When the MgZn5Se4Te2 (10-10) surface (P31m, no. 157) (12.4 Å film) is calculated with HSE06 hybrid DFT, the ionization potential is 6.21 eV.

When the SrVZnF6 (11-20) surface (P312, no. 149) (10.8 Å film) is calculated with vdW-DF-cx, the ionization potential is 3.03 eV.